Simulation summary

Zr2Ir2Al3Ga (space group Cm) by PBEsol -> formation energy -0.77 eV/atom